crystal, space group, method, m_e* [m₀]
monoclinic GaInZnSe2S2, C2, r²SCAN, 0.21
orthorhombic radium calcium magnesium phosphide RaCaMgP2, Cmc2_1, r²SCAN+rVV10, 0.39
monoclinic Sc2BaGe3O10, P2_1/m, r²SCAN, 0.58
monoclinic V2KRb2CsO7, C2/m, r²SCAN, 4.80
monoclinic cesium holmium erbium sulfide Cs3HoEr2S6, C2/m, r²SCAN+rVV10, 0.46
K2NaAgF4, P2/m, r²SCAN, 0.62
monoclinic sodium silver fluoride NaAgF3, P2_1/c, r²SCAN, 2.70
tetragonal Ta2RuPtSn2 intermetallic, I-42d, r²SCAN, 0.33
orthorhombic cesium sodium lithium hydride CsNaLiH3, Cmcm, r²SCAN, 0.50
orthorhombic sodium lead plutonium fluoride Na2PbPuF8, Pmmm, r²SCAN, 14.00
rhombohedral barium cobalt protactinium oxide Ba2Co2PaO6, R-3m, r²SCAN+U, 7.60
triclinic CrCaP2O7, P-1, r²SCAN+U, 4.60
triclinic ZnSb4N6H18S7, P-1, r²SCAN+rVV10, 0.81
cubic potassium sodium protactinium oxide KNa3Pa4O12, Im-3, r²SCAN, 4.90
monoclinic C6H4HgN4S2, C2/c, r²SCAN+rVV10, 4.60
tetragonal RbNbO5AsCl, P4/nmm, r²SCAN, 3.40